- Ru (0001), bare, tetrakis(dimethylamido)hafnium adsorbed on a full inhibitor layer of N,N-dimethylaniline (bound by PhNMe2 → C8H10N* + ½ H2; 1.9 per nm²), lateral cell area: 1.57 nm²: transition-state theory on optB88-vdW//r2SCAN+rVV10 (remark: not checked against measurements; with estimated vibrations) Arrhenius E_a for molecular desorption at 250 °C 0.94 eV, log10(k_des/s⁻¹) for molecular desorption at 150 °C 7.9, log10(k_des/s⁻¹) for molecular desorption at 250 °C 10.0, log10(k_des/s⁻¹) for molecular desorption at 350 °C 11.5
- amorphous Si₂N₂O functionalized with NH₂ at 1.7/nm², OH at 3.4/nm² and NH at 3.4/nm², (dimethylamino)trimethylsilane adsorbed, lateral cell area: 1.18 nm²: transition-state theory on r2SCAN+rVV10 (remark: not checked against measurements; one patch of a glass that a learned potential made; the slab has a lower form) Arrhenius E_a for molecular desorption at 250 °C 0.70 eV, log10(A_des / s⁻¹) for molecular desorption at 250 °C 18.1, log10(k_des/s⁻¹) for molecular desorption at 150 °C 9.7, log10(k_des/s⁻¹) for molecular desorption at 250 °C 11.3, log10(k_des/s⁻¹) for molecular desorption at 350 °C 12.4, log10(k_des/s⁻¹) for molecular desorption at 450 °C 13.1
- clean C54-TiSi₂(001), MoCl5 adsorbed on a full inhibitor layer of trimethoxy(propyl)silane (bound by Si(nPr)(OMe)3 → SiC5H13O2* + CH3O*; 1.3 per nm²), less one molecule per cell,, lateral cell area: 1.57 nm²: transition-state theory on rev-vdW-DF2//r2SCAN+rVV10 (remark: not checked against measurements; the slab has a lower form; with estimated vibrations) Arrhenius E_a for molecular desorption at 400 °C 7.41 eV, log10(k_des/s⁻¹) for molecular desorption at 250 °C -52.1, log10(k_des/s⁻¹) for molecular desorption at 400 °C -36.1, log10(k_des/s⁻¹) for molecular desorption at 550 °C -26.0
- W (110), bare, TaCl5 adsorbed on a full inhibitor layer of aniline (bound by aniline → C6H6N* + ½ H2; 2.0 per nm²), less one molecule per cell,, lateral cell area: 1.48 nm²: transition-state theory on optB88-vdW//r2SCAN+rVV10 (remark: not checked against measurements; with estimated vibrations) Arrhenius E_a for molecular desorption at 400 °C 4.18 eV, log10(k_des/s⁻¹) for molecular desorption at 250 °C -22.5, log10(k_des/s⁻¹) for molecular desorption at 400 °C -13.5, log10(k_des/s⁻¹) for molecular desorption at 550 °C -7.8
- a-Ta₂O₅ with an OH site density of 4.7 sites/nm², MoO2Cl2 adsorbed, lateral cell area: 1.27 nm²: transition-state theory on ωB97M-V//r2SCAN+rVV10 (remark: not checked against measurements; includes a surface proton's move; one patch of a glass that a learned potential made; the slab has a lower form) Arrhenius E_a for molecular desorption at 250 °C 1.54 eV, log10(k_des/s⁻¹) for molecular desorption at 150 °C 0.3, log10(k_des/s⁻¹) for molecular desorption at 250 °C 3.8, log10(k_des/s⁻¹) for molecular desorption at 350 °C 6.2, log10(k_des/s⁻¹) for molecular desorption at 450 °C 7.9
- a-Al₂O₃ with an OH site density of 7.2 sites/nm², Mo(CO)6 adsorbed on a full inhibitor layer of acetylacetone (enol) (bound by Hacac + OH* → C5H7O2* + H2O; 3.6 per nm²), lateral cell area: 1.11 nm²: transition-state theory on ωB97M-V//r2SCAN+rVV10 (remark: not checked against measurements; one patch of a glass that a learned potential made; the slab has a lower form; with estimated vibrations) Arrhenius E_a for molecular desorption at 250 °C 0.42 eV, log10(k_des/s⁻¹) for molecular desorption at 150 °C 11.5, log10(k_des/s⁻¹) for molecular desorption at 250 °C 12.4, log10(k_des/s⁻¹) for molecular desorption at 350 °C 13.0
- bare Mo(110), MoO2Cl2 adsorbed on a full inhibitor layer of CF3COOH (bound by CF3COOH → C2OF3* + O* + ½ H2; 3.9 per nm²), less one molecule per cell,, 1.54 nm² cell: transition-state theory on r2SCAN+rVV10 (remark: not checked against measurements; with estimated vibrations) Arrhenius E_a for molecular desorption at 400 °C 2.19 eV, log10(A_des / s⁻¹) for molecular desorption at 400 °C 18.2, log10(k_des/s⁻¹) for molecular desorption at 250 °C -3.0, log10(k_des/s⁻¹) for molecular desorption at 400 °C 1.8, log10(k_des/s⁻¹) for molecular desorption at 550 °C 4.7
- Cu (111), bare, chlorotrimethylsilane adsorbed, lateral cell area: 0.88 nm²: transition-state theory on r2SCAN+rVV10 Arrhenius E_a for molecular desorption at 250 °C 0.48 eV, log10(A_des / s⁻¹) for molecular desorption at 250 °C 15.6, log10(k_des/s⁻¹) for molecular desorption at 150 °C 9.8, log10(k_des/s⁻¹) for molecular desorption at 250 °C 10.9, log10(k_des/s⁻¹) for molecular desorption at 350 °C 11.7, log10(k_des/s⁻¹) for molecular desorption at 450 °C 12.2